First-principles data

formula, case, functional, remark, "log10 of the rate of crossing the barrier in s⁻¹ (from the gas at 1 Torr, per free site, 400 °C)", "log10 of the rate of crossing the barrier in s⁻¹ (from the gas at 1 Torr, per free site, 600 °C)", "log10 of the rate of crossing the barrier in s⁻¹ (from the gas at 1 Torr, per free site, 800 °C)", "log10 of the rate of crossing the barrier in s⁻¹ (from the gas at 1 Torr, per free site, 1000 °C)", "log10 of the rate constant of crossing the barrier in s⁻¹ (from the adsorbed state, 400 °C)", "log10 of the rate constant of crossing the barrier in s⁻¹ (from the adsorbed state, 600 °C)"
H-covered Si(001)-2×1 with unrebonded SB steps, "reaction Ge2H6(g) + H* → GeH3* + GeH4(g) (exchange with a surface group; the molecule's Ge atom gives one of its own H atoms to the leaving group, and takes the surface's) at a surface Si atom at a step's edge, 4.73 nm² cell", transition-state theory on ωB97M-V//r2SCAN+rVV10, not checked against measurements, -6.6, -4.3, -2.8, -1.8, 1.1, 3.9